DFT results

- double perovskite OsCuBa₂O₆: TM magnetic moment 0.2 μB per atom